Calculated properties

Cs2HgF4 (I4/mmm), (001)-plane biaxial strain: +1.5% | PBE+D3(BJ) | E(ε) − E(0): 1.866 meV per atom | mean in-plane normal stress in the tension-positive convention: 0.847 GPa
WAlN2 (P3m1) | MACE-MPA-0 (machine-learned potential) | enthalpy of formation: -0.69 eV per atom